NiAu$_2$CuSn$_2$ in Immm by PBEsol -> density of states N(E) averaged over approximately E$_F$ ± 0.2 eV 0.428 states/eV per atom